Calculated properties

Calculations on Cd3Hg3S4Te2 in P3m1, #156 with r2SCAN meta-GGA yield a min. optical phonon freq. at Γ (imag. as negative) of 14.10 cm-1 and an in-plane (⊥ c) lattice thermal conductivity at 300 K of 1.012 W/m·K.